Simulation summary

formula & symmetry & functional & resistivity–mean free path product along the worst axis [×10⁻¹⁶ Ω m²] \\
\hline
Ag1 Ga1 Zn1 & I4mm & r²SCAN & 15.1 \\
Cs1 Pa1 Pt2 Sb2 & P$\bar{3}$m1 & r²SCAN+rVV10 & 119 \\
Rh1 Sr1 & P6$_{3}$/mmc & r²SCAN & 132 \\
Co1 Fe1 Ir4 & Cmc2$_{1}$ & r²SCAN & 35.9 \\